We ran r²SCAN+rVV10 on O2 on clean Cu(100) (non-dissociative adsorption, θ = 0.99 nm⁻²) and found that its min. d(O–Cu), adsorbate O to surface Cu is 1.93 Å and its maximum adsorption-induced O–O bond length change is 0.292 Å.